Calculated properties

We ran DFT-PBEsol on Hf8Ni3Ge (space group P422) and found that its ΔHf is -0.41 eV/atom.

We ran DFT-PBEsol on corundum-type Ti2O3 (space group R-3c) and found that its ΔHf is -3.02 eV/atom. When Ti2O3 (R-3c) is measured, the formation enthalpy is -1520.8 kJ/mol, or -3.1525 eV/atom (298 K).